Calculated properties

Within HSE06+D3(BJ), S6 Sn2 Zr1 in P-3m1, trigonal is found to have a theoretical smallest direct gap of 2.408 eV.
Na2 S4 Si1 Zn1 in Pc, monoclinic was studied in DFT (PBEsol), where its theoretical smallest direct gap equals 3.236 eV.